Computed values

According to HSE06-D3(BJ) on r²SCAN+rVV10 geometries, an antiparallel bilayer of MgBr2 on SnSe2 in AbC CbA stacking (sites lettered from the bottom, anions in capitals, strained to a common lattice) (remark: not checked against measurements; sensitive to the layer spacing, which this method didn't relax) has an energy relative to AbC AcB stacking of 86.32 meV per unit cell.
According to CCSD(T)//ωB97X-D3(BJ), electron ionization of gaseous IrF(CO)3 with neutral loss of IrF(CO)2 to leave CO⁺ and 2 free electrons (remark: not checked against measurements) has a thermochemical threshold energy at 0 K of 15.32 eV.
At the r2SCAN meta-GGA level, B-Y co-doped h-BN-like AlN (4.17% B, 4.17% Y of cation sites), constrained to be planar (unstressed, disorder represented by a single Al44B2Y2N48 quasirandom cell) (remark: not checked against measurements) shows an energy relative to the wurtzite phase of 270.1 meV per formula unit.
According to DFT (PBEsol), Y,H-codoped t-ZrO2 (P42/nmc) with 3.12% Y on the cation sublattice and 1.56% H on the anion sublattice (unstressed, disorder represented by a single Zr31YO63H quasirandom cell) (remark: not checked against measurements) has a mean optical permittivity of 5.57.